Computed values

hexagonal ZrSb [P63/mmc] by r2SCAN+rVV10 → Drude plasma energy ħΩ_p 2.50 eV, root-mean-square Fermi velocity 3.86 ×10⁵ m/s, ρλ 31.9 ×10⁻¹⁶ Ω m², lowest plasma frequency ωp 2.04 eV, highest plasma frequency ωp in any direction 2.71 eV, ρ × λ (best axis) 28.3 ×10⁻¹⁶ Ω m²
orthorhombic NiCeBaS3 [Cmcm] by HSE06 → calculated VBM–CBM gap 0.88 eV